Calculated properties

Within r2SCAN meta-GGA, Sc2Pd2Al in C2/c is found to have an interband ε2 (0.5 eV) of 91, an interband ε2 (0.75 eV) of 55, an interband ε2 (1 eV) of 41, an interband ε2 (1.25 eV) of 32, an interband ε2 (1.5 eV) of 23 and an interband ε2 (2 eV) of 13.
Within r2SCAN meta-GGA, tetragonal Cs2Na(NH2)3 in P42/m is found to have a volume of 16.4 Å³ per atom.